Computed values

## MgGa2 (space group P6/mmm)
DFT (PBEsol) results
density of states within about 0.2 eV of the Fermi level: 0.344 states/eV per atom
Drude plasma energy (mean over directions): 10.05 eV
Drude plasma energy (in the basal plane): 9.740 eV
Drude plasma energy (along c): 10.65 eV
resistivity times mean free path, ρλ (mean over directions): 7.242 10⁻¹⁶ Ω m²
resistivity times mean free path, ρλ (in the basal plane): 7.646 10⁻¹⁶ Ω m²

## ordered In$_{0.5}$Al$_{0.5}$Bi (space group Pmmn), on the lattice of InAlSb2
optB86b-vdW results
density of states within about 0.2 eV of the Fermi level: 0.393 states/eV per atom

## Ag$_{2}$CdVS$_{2}$Te$_{2}$ (space group Fmm2)
DFT (PBEsol) results
density of states within about 0.2 eV of the Fermi level: 0.364 states/eV per atom
spin polarisation near the Fermi level: 90.08 %
largest spin moment on one atom: 1.020 μB

## Ba$_{2}$Y$_{2}$LiAg$_{3}$ (space group I4mm), -1% uniaxial strain along [001]
WC+SOC results
density of states within about 0.2 eV of the Fermi level: 0.919 states/eV per atom